Calculated properties

Formula	System	Theory	Remark	Surface distortion energy [eV]	Adsorbate preparation energy [eV]	E_int between the deformed adsorbate and surface [eV]	Nonlocal dispersion component of E_ads [eV]
trimethyl(pyrrolidino)silane adsorbed on α-cristobalite SiO2(101) with 2.4 OSiMe3 and 2.4 OH per nm²	not dissociated, surface concentration 0.61E14 cm-2	r2SCAN+rVV10	distant slab atoms move, so it may depend on the cell's size; one of several forms of this termination	0.07	0.04	-0.76	-0.62